Computed values

CeK3P2S8 (P2_1/c, #14) | HSE06 hybrid DFT | calculated band-gap energy: 3.6 eV
Ti8FeCo3In4 (P1) | r2SCAN meta-GGA | density of states N(E) averaged over approximately EF ± 0.4 eV: 0.806 states/eV per atom
Al2GaC (P6_3/mmc, #194) | MACE-MPA-0 (machine-learned potential) | formation energy per atom: 0.0 eV/atom
Nb3TiSi2Sn2 (P-6m2, #187) | DFT (PBEsol) | calculated band-gap energy: 0.0 eV
AlAgMg2Te4 (I-42m, #121) | DFT (PBEsol) | bulk elastic modulus: 42 GPa
MoZr4N4 (I4/m, #87) | DFT (PBEsol) | density of states N(E) averaged over approximately EF ± 0.2 eV: 0.239 states/eV per atom
Sr3In4O9 (R32) | DFT (PBEsol) | formation energy per atom: -2.1 eV/atom
MoTaSi3C5 (R3m, #160) | SevenNet-l3i5 (machine-learned potential) | formation energy per atom: 0.0 eV/atom
Ni2Fe2Mn3 (Imm2, #44), at 15 GPa | MACE-MPA-0 (machine-learned potential) | volume: 10 Å^3/atom
Ga2S2Te (R-3m, #166), biaxially strained by -3% in the (0001) plane | HSE12 | density of states N(E) averaged over approximately EF ± 0.2 eV: 0.163 states/eV per atom
Ir3Ru3ZrHf2Sc3 (Imm2, #44), biaxially strained by -2.25% in the (010) plane | BEEF-vdW | density of states N(E) averaged over approximately EF ± 0.4 eV: 0.334 states/eV per atom
chalcopyrite InAuS2 | OFR2 (remark: doubtful: it includes the strain energy of another functional's geometry) | formation energy per atom: -0.4 eV/atom
silver tricyanomethanide (Ima2, #46) | PBEsol+D3(BJ) | calculated lowest direct bandgap: 3.366 eV
beta-tin monosulfide, biaxially strained by -1% in the (010) plane | mBJ | reciprocal of the direction-averaged inverse hole effective mass: 0.157 mₑ [measured: unstrained SnS (orthorhombic, Pnma): hole mass 0.95 m_e (density-of-states)]
strontium peroxide (Pnma, #62), biaxially strained by -1.6% in the (001) plane | r2SCAN meta-GGA | median energy of optical transitions: 10.08 eV | mean in-plane stress (negative in compression): -1.481 GPa
InZnAgTe3 (Cm, #8) | MACE-MPA-0 (machine-learned potential) | G_Hill: 13.75 GPa | VRH Young's modulus: 36.86 GPa | Poisson's ratio (Voigt–Reuss–Hill average): 0.340 | longitudinal wave velocity of the polycrystalline aggregate: 3.183 km/s | vt (polycrystal): 1.568 km/s | θD^el: 163.1 K
NbTaCa4O9 (P3c1, #158) | DFT (PBEsol) | formation energy per atom: -3.1 eV/atom
Ag3Ni12Mn (P4/mmm, #123) | HSE12s (remark: doubtful: the cells may be in different spin or electronic states, so their differences needn't come from the stated change) | density of states N(E) averaged over approximately EF ± 0.4 eV: 0.343 states/eV per atom | electron spin polarization in an energy window around EF: -49.63 % | maximum local spin moment: 4.038 μ_B
ordered Hg0.5Zn0.5Se (Ima2, #46) | Stillinger-Weber (force field) | volume: 25 Å^3/atom
Ag3Cu2Pd2 (Cm, #8) | r2SCAN meta-GGA | density of states N(E) averaged over approximately EF ± 0.2 eV: 0.277 states/eV per atom
ZrCoNiZn (F222), -1.5% biaxial strain in the (110) plane | DFT-LDA | density of states N(E) averaged over approximately EF ± 0.2 eV: 0.685 states/eV per atom | average band velocity magnitude at EF: 3.272 10⁵ m/s
Cu2Pd3Sr (P6/mmm, #191), fixed SrPd3Au2 cell | DFT (PBEsol) | density of states N(E) averaged over approximately EF ± 0.2 eV: 0.386 states/eV per atom
Zn8Y3Ca (R3m, #160) | PET-OMAD-S (machine-learned potential) (remark: without LO-TO splitting) | ω_max(Γ): 202 cm^-1
Ga2F3 (C2/m) | HSE06 hybrid DFT | unit cell dimension a: 14.57 Å | unit-cell parameter b: 4.000 Å | unit cell dimension c: 5.232 Å | crystallographic density Dx: 4.414 g/cc | average nearest-neighbor distance: 2.044 Å | lattice angle β of the conventional cell: 104.3 degrees